Computed values

Formula	Symmetry	Case	Functional	Remark	Result
SrNiGe3	I4mm	-	PET-OMat-S (machine-learned potential)	-	bulk modulus B 73 GPa
AgHI2	I4/mcm	-	r²SCAN+D4	-	minimum optical phonon frequency ω$_{min}$ at the Γ point (imaginary modes negative) -50.86 1/cm; mean clamped-ion dielectric constant 6.064; polarization-averaged long-wavelength refractive index 2.462
ZrBaAsPO$_8$	Cm, monoclinic	-0.8% (001) biaxial strain	DFT (PBEsol)	-	minimum optical phonon frequency ω$_{min}$ at the Γ point (imaginary modes negative) -34.97 1/cm; mean clamped-ion dielectric constant 3.244; polarization-averaged long-wavelength refractive index 1.801
ordered Mg$_{0.2}$Cd$_{0.8}$O	I$\bar{4}$, tetragonal	uniaxial [001] strain of -0.75%	r²SCAN+D4	-	E$_{strained}$ − E$_{unstrained}$ 0.074 meV/atom; σ$_{uniaxial}$ (tensile > 0) -0.197 GPa
Mo$_3$V$_3$Ge$_2$Si	P$\bar{6}$2m, hexagonal	-	HSE12s	-	calculated electronic band gap 0.0 eV
CsCd4P2As	P4/mmm	-	optB88-vdW	-	minimum optical phonon frequency ω$_{min}$ at the Γ point (imaginary modes negative) 37.51 1/cm
magnesium gadolinium oxide MgGd$_3$O	Pm$\bar{3}$m, cubic	-	DFT (r2SCAN)	not the ground state; without LO-TO splitting	ω$_{max}$(Γ) 299 1/cm
ordered YP$_{0.25}$Sb$_{0.75}$	Cmmm, orthorhombic	keeping the Sc$_4$PSb$_3$ lattice	SCAN	-	density of electronic states g(E) within roughly 0.2 eV on either side of the Fermi level 0.128 states/eV per atom